{"compound": "rock-salt ZrN", "method": "DFT-PBEsol", "remark": "doubtful: it includes the strain energy of another functional's geometry", "enthalpy of formation [eV per atom]": -2.18, "experiment": "formation enthalpy = -87 kcal/mol, or -1.89 eV/atom (298 K)"}
{"compound": "CdPb2Cl6", "space_group": "P-31m, No. 162", "method": "DFT-PBEsol", "θ_D from elastic constants [K]": 166.3}
{"compound": "NaBi(101)", "space_group": "P4/mmm, No. 123", "system": "thickness t = 16.9 Å", "method": "SevenNet-l3i5 (machine-learned potential)", "surface energy σ [J/m²]": 0.21}
{"compound": "Co2Cu2Al", "space_group": "Imm2", "system": "(110) surface, 4.1 Å film", "method": "PET-OMat-S (machine-learned potential)", "surface energy σ [J/m²]": 1.53}